Within r²SCAN+rVV10, C₁₂H₁₄Cl₂N₂O₈ [No. 2] is found to have an average Bader volume per C atom of 9.9 Å³, an average Bader volume per H atom of 5.4 Å³, an average Bader volume per O atom of 16.8 Å³, an average Bader volume per N atom of 10.6 Å³ and an average Bader volume per Cl atom of 5.5 Å³. Within r2SCAN meta-GGA, Sr3Ta4O12F2 [R-3m] is found to have an E_above_hull of 23 meV/atom, an atomization energy per atom of 6.89 eV atom⁻¹, a density ρ of 6.86 g/cm3 and a ΔEf with SOC of -3.405 eV atom⁻¹. Within r2SCAN meta-GGA, B2 CoTi is found to have a mean net atomic charge of Ti from Bader analysis of 1.32 e and a mean net atomic charge of Co from Bader analysis of -1.32 e. Within r2SCAN meta-GGA, Ga₂Ba₂Ge₂P [No. 12] is found to have an average interband ε₂ between 800 and 2500 nm of 18. TaRhPd6 [I4/mmm] was studied in r2SCAN meta-GGA, where its DOS at EF with SOC equals 0.73 per eV per atom. Al₄PdIr [No. 12] was studied in r2SCAN meta-GGA, where its C_abs/V of a small sphere in water (400–700 nm) equals 10 μm²/μm³ and its C_abs/V of a small sphere in water (700–1350 nm) equals 4.6 μm²/μm³. MoPd6Sn [P4/mmm] was studied in r2SCAN meta-GGA, where its ρ × λ (worst axis) equals 18.6 ×10⁻¹⁶ Ω m² and its transport spin polarization equals 41 %. BaAuAlGe2 [I4mm] was studied in r2SCAN meta-GGA, where its stiffness coefficient c11 equals 108 GPa, its stiffness coefficient c12 equals 48.2 GPa, its stiffness coefficient c13 equals 51.5 GPa, its stiffness coefficient c33 equals 107 GPa, its stiffness coefficient c44 equals 49.0 GPa and its stiffness coefficient c66 equals 32.4 GPa. IrZnMg₂O₆ [No. 146] was studied in r2SCAN meta-GGA, where its electron effective mass in the ab plane equals 2.0 m0 and its me* along c equals 2.2 m0. LaScIr [Pnma] was studied in r2SCAN meta-GGA, where its interband imaginary permittivity ε″ at 0.5 eV equals 60, its interband imaginary permittivity ε″ at 0.75 eV equals 43, its interband imaginary permittivity ε″ at 1 eV equals 36, its interband imaginary permittivity ε″ at 1.25 eV equals 27, its interband imaginary permittivity ε″ at 1.5 eV equals 19 and its interband imaginary permittivity ε″ at 2 eV equals 15. Rh5In7 [I4mm] was studied in r2SCAN meta-GGA, where its Drude plasma frequency equals 3.18 eV, its RMS Fermi velocity equals 3.56 ×10⁵ m/s, its bulk resistivity × electron mean free path equals 18.9 ×10⁻¹⁶ Ω m², its smallest principal plasma frequency equals 2.45 eV, its largest principal plasma frequency equals 3.49 eV and its ρλ along the most favorable axis equals 15.9 ×10⁻¹⁶ Ω m². Within r2SCAN meta-GGA, Ag₃La₂Ba [No. 123] is found to have an interband imaginary permittivity ε″ at 0.5 eV of 52, an interband imaginary permittivity ε″ at 0.75 eV of 31, an interband imaginary permittivity ε″ at 1 eV of 20, an interband imaginary permittivity ε″ at 1.25 eV of 12, an interband imaginary permittivity ε″ at 1.5 eV of 10 and an interband imaginary permittivity ε″ at 2 eV of 12. Within r2SCAN meta-GGA, pyrochlore Ir₂Ca₂O₇ is found to have a Vzz(Ca) of -8.95 ×10²¹ V/m², a η of the EFG at Ca of 0.00, a magnitude of e²qQ/h at the Ca site of 8.83 MHz and a max. NQR freq. (Ca) of 1.89 MHz. Hg·NH₃ [No. 39] was studied in r²SCAN+rVV10, where its Drude plasma frequency equals 2.25 eV, its RMS Fermi velocity equals 6.69 ×10⁵ m/s, its bulk resistivity × electron mean free path equals 70.2 ×10⁻¹⁶ Ω m², its smallest principal plasma frequency equals 0.13 eV, its largest principal plasma frequency equals 2.86 eV and its ρλ along the most favorable axis equals 44.4 ×10⁻¹⁶ Ω m². CuPdSr₂Sb₂ [No. 187] was studied in r²SCAN+rVV10, where its K0 equals 60 GPa. Rb₂Fr₂OAt₂ [No. 139] was studied in r²SCAN+rVV10, where its electron effective mass in the ab plane equals 0.27 m0 and its me* along c equals 0.29 m0. Within r2SCAN meta-GGA, AlZn₂CuSr [No. 44] is found to have an intensity reflection coefficient at 450 nm of 63 %, an intensity reflection coefficient at 550 nm of 69 %, an intensity reflection coefficient at 633 nm of 73 % and an intensity reflection coefficient at 650 nm of 73 %. Within r2SCAN meta-GGA, Ga₃Tb₅ [No. 140] is found to have a K0 of 60 GPa. AmNaO₂ [No. 141] was studied in r2SCAN meta-GGA, where its C_abs/V of a small sphere in water (400–700 nm) equals 2.1 μm²/μm³ and its C_abs/V of a small sphere in water (700–1350 nm) equals 21 μm²/μm³. PuCdLi₂Cl₈ [No. 10] was studied in r²SCAN+rVV10, where its Js equals 0.16 T. AlTi2V2N3 [P63/mmc] was studied in r2SCAN meta-GGA, where its Al 3p orbital occupancy per atom equals 2.3, its occupied Al 3p band centre relative to EF equals -3.54 eV, its Ti 3d orbital occupancy per atom equals 2.5, its occupied Ti 3d band centre relative to EF equals -4.37 eV, its V 3d orbital occupancy per atom equals 3.8 and its occupied V 3d band centre relative to EF equals -2.51 eV. Na₂H₂S [No. 139] was studied in r2SCAN meta-GGA, where its average Bader volume per Na atom equals 9.6 Å³, its average Bader volume per H atom equals 7.3 Å³ and its average Bader volume per S atom equals 39.0 Å³. Al₃NdPb₂O₈ [No. 224] was studied in HSE06 hybrid DFT (remark: 4f levels left out), where its computed bandgap equals 4.07 eV. NpFe₂Ba₃O₉ [No. 164] was studied in r²SCAN+U, where its volume per atom equals 13.9 A^3/atom. HgH₄TeO₆ [No. 33] was studied in r2SCAN meta-GGA, where its r2SCAN band gap before spin-orbit correction equals 2.86 eV. Within r2SCAN meta-GGA, Zn₂CuPt [No. 59] is found to have a DOS at EF with SOC of 0.31 per eV per atom and a binding energy per atom relative to free atoms (SOC included) of 3.38 eV atom⁻¹. Ga₃PtPdBa [No. 63] was studied in r2SCAN meta-GGA, where its interband imaginary permittivity ε″ at 0.5 eV equals 57, its interband imaginary permittivity ε″ at 0.75 eV equals 40, its interband imaginary permittivity ε″ at 1 eV equals 27, its interband imaginary permittivity ε″ at 1.25 eV equals 24, its interband imaginary permittivity ε″ at 1.5 eV equals 21 and its interband imaginary permittivity ε″ at 2 eV equals 18. TiKRb₂OF₅ [No. 107] was studied in r2SCAN meta-GGA, where its energy separation between the two highest valence bands equals 0.00 eV. Within r2SCAN meta-GGA, Mn₄MoNb₅ [No. 123] is found to have a C_abs/V of a small sphere in water (400–700 nm) of 7.9 μm²/μm³ and a C_abs/V of a small sphere in water (700–1350 nm) of 2.6 μm²/μm³. Within r2SCAN meta-GGA, the 189Os Mössbauer effect in OsRaF₆ [No. 166] is found to have an isomer shift δ at the Os site referred to the iridium-189 source of 1.49 mm/s. Within r2SCAN meta-GGA, Fe₅TaHf₂B₂ [No. 127] is found to have a N(EF) of 0.17 per eV per atom. Within r2SCAN meta-GGA, the 119Sn Mössbauer effect in Sn₄CuRh₂ [No. 166] is found to have a mean isomer shift δ with respect to CaSnO₃ or SnO₂ of 1.89 mm/s.